First-principles data

reaction Co(tmeda)Cl2* → Co(tmeda)Cl* + Cl* on Co/Si-terminated CoSi(100) precovered with 3.8 I per nm², 1.56 nm² cell, tmeda: tetramethylethylenediamine
functional: harmonic transition-state theory on rev-vdW-DF2
remark: this method missed its lab check on clean surfaces' barriers; the search may have missed a lower arrangement of the layer; may be too fast, as any rise to the separated fragments isn't counted
log10 of the forward rate constant in s⁻¹ (200 °C): 8.1
log10 of the forward rate constant in s⁻¹ (300 °C): 8.8
log10 of the forward rate constant in s⁻¹ (400 °C): 9.3

reaction Ru(EtCp)(dmpd)* + O* → Ru(EtCp)* + CH3C(CH2)CHC(CH2)(CH3)O* on Ru(10-15), dmpd: 2,4-dimethylpentadienyl
functional: harmonic transition-state theory on rev-vdW-DF2
remark: this method missed its lab check on barriers; an adsorbate's ring lies on the surface, and has nearly left its metal; the saddle is only one stage's, and another may be higher; a lower path, on which other bonds change too, may exist; the barrier may be far too high, as the path may not begin at the reactant's lowest pose; DFT didn't follow the whole path
log10 of the backward rate constant in s⁻¹ (300 °C, per site at unit coverages): -21.6

Cu2Al3 (space group P-3m1), free-standing 1.14 nm thick (10-10) film, 10 atomic layers, both faces Al-terminated, 300 K, current along [0001]
functional: PBEsol on rescaled r²SCAN geometries
remark: not checked against measurements
ballistic conductance per width (Fermi level shifted by -0.2 eV): 7.01 G₀/nm
ballistic conductance per width (Fermi level shifted by -0.1 eV): 6.14 G₀/nm
ballistic conductance per width (Fermi level shifted by +0.1 eV): 4.98 G₀/nm
ballistic conductance per width (Fermi level shifted by +0.2 eV): 5.92 G₀/nm

HfO₂, tetragonal, S.G. P42/nmc, C on 1.56% of anion sites, compensating O vacancies on 1.56% of O sites, relaxed lattice, Hf₃₂CO₆₂ simulation cell
functional: r²SCAN+rVV10
remark: the tetragonal cell is distorted, and is tetragonal only on average; the atoms moved further after the cell was relaxed, which leaves some stress
effective coordination number of Hf: 6.5
mean bond length of Hf: 2.129 Å
effective coordination number of O: 3.3
mean bond length of O: 2.131 Å
effective coordination number of C: 4.0
mean bond length of C: 2.148 Å

amorphous multicomponent oxide with In, Ga and Zn cations in a mole ratio of 5:1:6, O atom (bonded to 2 In, 1 Ga and 1 Zn; to 3 In and 1 Zn without the defect; 3.62 Å from the defect) at interstitial H (charge +1; as a hydroxyl; nearest metals Ga at 2.4 Å, In at 2.6 Å, Zn at 2.9 Å, In at 3.1 Å and In at 3.2 Å)
functional: LAK on r²SCAN geometries
remark: such values missed their lab check; a learned potential made the glass
quadrupole coupling C_Q of ¹⁷O: 2.42 MHz

OH-terminated a-SiO₂, 4.1 OH/nm², etch step (*O)2SiF2 + HF(g) + NH3(g) → (*O)SiF3 + *OH + NH3(g) (HF breaking the Si-O back bond, with NH3 as the proton's relay; once the site has reacted with 1 HF), Si site with initial d(Si–F) = 1.57, 1.58 Å and d(Si–O) = 1.59, 1.61 Å, 1.45 nm² supercell
functional: rev-vdW-DF2//r²SCAN+rVV10
remark: not checked against measurements; a proton is already shared or passed in the adsorbed state; one patch of a glass that a learned potential made; one site of one small amorphous model; the surface is metastable, as it has a lower form
co-adsorption energy of both molecules before reaction (negative if bound): -1.80 eV

CH₃CH₂OH* decomposition to CH₃CH₂O* and H* on the (111) face of rhodium carrying 1.9 acetylacetonate groups per square nanometer, 1.57 nm² cell, acac: acetylacetonate
functional: r²SCAN+rVV10//rev-vdW-DF2
remark: the same calculation in rev-vdW-DF2 missed its lab check on clean surfaces' barriers; the barrier may be too high, as the path starts above the reactants' lowest state; any barrier to entering the layer is left out; the slab's lower magnetic state isn't used
energy of the transition state relative to the gas-phase reactant: -0.07 eV

(Ga, Li) co-doped rutile TiO₂ (1 Ti-site Ga and 1 interstitial Li in 16 f.u.), lowest-energy arrangement identified, zero stress, space group Cm (No. 8), axes of the ideal rutile cell with a ≤ b
functional: r²SCAN+rVV10
remark: not checked against measurements; the rutile cell can't hold a distortion that may lower it; undoped rutile TiO2 comes out much too soft; includes local shifts around the defects
mean polar displacement of Ti along a: 0.005 Å
mean polar displacement of Ti along b: 0.001 Å
mean polar displacement of Ti along c: 0.000 Å
ionic polarization from formal charges: 0.9 μC/cm²

hydroxylated wurtzite ZnO(0001) (5.6 bridging OH/nm²), C atom (bonded to O and 2 C, and to O of the surface) of intact adsorbed acetylacetone (enol), at a coverage of 0.92/nm²
functional: r²SCAN ΔSCF on r²SCAN+rVV10 geometries
remark: the slab has an unscreened polarization field; the slab's own field lowers the top's lines by roughly 0.2 eV against the substrate's; at best metastable, as a reacted form is lower; a bond of the surface opens
core-level C 1s binding energy (from the vacuum level of the adsorbate-free surface, calibrated to one measured line): 291.03 eV

vdW heterobilayer (top layer MgCl₂, bottom layer SnS₂, 0° twist, AbC AbC stacking), atomic planes listed from the bottom, A/B/C for anions, layers strained to share one in-plane unit cell
functional: HSE06 on r²SCAN+rVV10 geometries
remark: not checked against measurements
calculated band gap: 2.5 eV

α-Al2O3 (space group R-3c), Ca on Al's site next to Hf on Al's site, charge +1, spin 1/2, about C1 symmetry, nucleus: Al with 6 O at 1.79 to 2.18 Å, 2.18 Å from the atom with the most spin
functional: PBEsol on HSE06 geometries
remark: the isotropic part lacks core polarization
isotropic ²⁷Al hyperfine coupling a: -14.0 MHz
axial ²⁷Al hyperfine coupling b (A∥ = a + 2b): 0.06 MHz

the reaction MoOF4* → MoF4* + O* on Mo(110) precovered with 10.7 H per nm², 1.12 nm² cell
functional: rev-vdW-DF2
Mo-O distance in the transition state (breaking bond): 2.96 Å
magnitude of the transition state's imaginary frequency (rigid slab): 117 cm-1
net Bader charge on the adsorbate in the transition state: -2.04 e
zero-point correction to the forward barrier: -0.03 eV

amorphous In-Ga oxide (In:Ga = 1:5), Ga atom (bonded to 5 O at 1.88 to 1.98 Å), defect-free, quenched sample 5
functional: HSE06 on r²SCAN geometries
remark: such values missed their lab check; a learned potential made the glass
quadrupole coupling C_Q of ⁷¹Ga: 23.4 MHz

amorphous In-Ga oxide (In:Ga = 3:1), O atom (bonded to 3 In and 1 Ga; 2.46 Å from the defect) at an O vacancy (charge 0; the missing O was bonded to 2 In and 2 Ga; nearest metals Ga at 1.5 Å, Ga at 1.7 Å, In at 2.5 Å, In at 2.7 Å and In at 3.6 Å)
functional: LAK on r²SCAN geometries
remark: such values missed their lab check; a learned potential made the glass
quadrupole coupling C_Q of ¹⁷O: -2.02 MHz

rutile TiO₂, Ga(Ti)-Vac(O) complex, charge 0, spin 1/2, about C1 symmetry, nucleus: O with 3 Ti at 1.86 to 2.02 Å, 2.02 Å from the atom with the most spin
functional: PBEsol on HSE06 geometries
remark: the defect's images may have set the spin's place
isotropic ¹⁷O hyperfine coupling a: 4.33 MHz
axial ¹⁷O hyperfine coupling b (A∥ = a + 2b): -1.97 MHz
net spin on the atom (in its Voronoi cell): 0.011 electrons

adsorbate-free Pt(111), reaction O2 → O* + O* (dissociative adsorption), surface cell area 1.07 nm²
functional: transition-state theory on rev-vdW-DF2//r²SCAN+rVV10
remark: r2SCAN+rVV10 missed its lab check on barriers; its electronic state is in doubt
log10 of the rate of crossing the barrier in s⁻¹ (from the gas at 1 Torr, per free site, 400 °C): 4.7
log10 of the rate constant of crossing the barrier in s⁻¹ (from the adsorbed state, 100 °C): 8.7
log10 of the rate constant of crossing the barrier in s⁻¹ (from the adsorbed state, 200 °C): 9.7
log10 of the rate constant of crossing the barrier in s⁻¹ (from the adsorbed state, 300 °C): 10.4
log10 of the rate constant of crossing the barrier in s⁻¹ (from the adsorbed state, 400 °C): 10.9